Within r2SCAN+U, Co1 Li3 Mn2 O6 (C2) is found to have a volumetric mass density of 4.44 g cm⁻³ and a ΔE vs. competing phases of 26 meV per atom. Cl4 O25 W9 (P2) was studied in DFT-r2SCAN, where its volumetric mass density equals 4.36 g cm⁻³, its ΔE vs. competing phases equals 33 meV per atom and its cohesive energy of the solid equals 6.03 eV/atom. calcite calcium carbonate (R-3c) was studied in r2SCAN+rVV10, where its volumetric mass density equals 2.75 g cm⁻³, its ΔE vs. competing phases equals 10 meV per atom and its cohesive energy of the solid equals 6.17 eV/atom. Measurements on CaCO3 (R-3c) find a density of 2.7 g/cm³ (298 K) and a cohesive energy of 2850 kJ/mol, or 5.908 eV per atom (standard enthalpy of atomisation). LaAl2Ge2 (P-3m1) was studied in DFT-PBEsol, where its volumetric mass density equals 5.11 g cm⁻³ and its density of states at the Fermi energy equals 0.37 per eV per atom.